Calculated properties

HSE06 on r2SCAN+rVV10 geometries run on antipolar orthorhombic (Pbca) HfO2 with Al on 12.5% of the cation sites, Ti on 6.25% of the cation sites and compensating vacancies on 3.12% of the O sites, stress-free, one quasi-random Hf26Al4Ti2O62 cell (remark: not checked against measurements) finished: computed electronic band gap (counting any defect levels) = 4.39 eV
HSE06 on r2SCAN+rVV10 geometries run on wurtzite-structure Al₀.₆₇Sc₀.₃₃N with 12.5% cation-site occupancy by silicon and 4.17% charge-compensating metal-site vacancies, unstressed, one Al₂₄Sc₁₆Si₆N₄₈ SQS, uniform polarity inversion across the flat-layer hexagonal state finished: computed electronic band gap (at the transition state) = 2.98 eV
HSE06 on r2SCAN+rVV10 geometries run on 180° domain wall on the (100) plane in tetragonal KNbO₃, ε_11 = ε_22 = -2%, P ∥ x_3 (remark: not checked against measurements) finished: computed electronic band gap (of a single domain, on the supercell's k-mesh) = 3.07 eV, computed electronic band gap (with the walls, on the supercell's k-mesh) = 3.06 eV, valence band edge relative to the single-domain value = 0.00 eV, CBM relative to the single-domain CBM = -0.01 eV
r2SCAN+rVV10 run on antipolar orthorhombic (Pbca) Hf0.25Zr0.75O2 with uncompensated vacancies on 6.25% of the O sites, stress-free, one quasi-random Zr24Hf8O60 cell (remark: not checked against measurements) finished: computed electronic band gap (counting any defect levels) = 1.51 eV
DFT (r2SCAN) run on zinc blende Zn0.67Mg0.33O with uncompensated vacancies on 2.08% of the O sites, cell and ions relaxed to zero stress, single Zn₃₂Mg₁₆O₄₇ SQS cell (remark: the same calculation in HSE06 missed its lab check) finished: computed electronic band gap (counting any defect levels) = 2.09 eV
HSE06 on r2SCAN+rVV10 geometries run on 180° wall between polar domains on the (11-20) plane of wurtzite ZnO, inversion domain boundary of armchair type, +5% equibiaxial strain ⊥ c (remark: not checked against measurements; small changes of the gap are unreliable) finished: computed electronic band gap (of a single domain, on the supercell's k-mesh) = 2.49 eV, computed electronic band gap (with the walls, on the supercell's k-mesh) = 2.49 eV, valence band edge relative to the single-domain value = 0.01 eV, CBM relative to the single-domain CBM = 0.01 eV
HSE06 on r2SCAN+rVV10 geometries run on tetragonal (P42/nmc) ZrO₂ doped with 18.8 at.% Sn (cation basis), cell and ions relaxed to zero stress, single Zr₂₆Sn₆O₆₄ SQS cell (remark: not checked against measurements) finished: computed electronic band gap (counting any defect levels) = 5.37 eV
DFT (r2SCAN) run on monoclinic Hf₀.₅Zr₀.₅O₂, space group P21/c, doped with scandium (6.25% of cation sites) and containing 1.56% compensating oxygen vacancies, epitaxially strained to the (111) plane of the polar phase at +2% biaxial strain, in its own lowest-energy orientation, single Hf₁₅Zr₁₅Sc₂O₆₃ SQS (remark: not checked against measurements) finished: computed electronic band gap (counting any defect levels) = 4.09 eV